orthorhombic NbCuSn(010) slab (space group Pnma), 5.8 Å thick by HSEsol+SOC (remark: doubtful: it includes the strain energy of another functional's geometry) → surface energy 1.81 J/m2
Nb4Sn3 (space group I4/mmm) by PET-OMat-S (machine-learned potential) → bulk modulus 132 GPa
orthorhombic Mn2IrRh2PtAlGa (space group I2_12_12_1) by N12 → density of states within about 0.4 eV of the Fermi level 0.393 states/eV per atom, spin polarisation near the Fermi level 28.54 %, largest spin moment on one atom 3.497 μB
BaNi2As2O8 (space group R-3), In substituting for Ni, 1 in 8 by r²SCAN+rVV10 → theoretical widest gap near the Fermi level 2.299 eV, theoretical gap between filled and empty levels 0.000 eV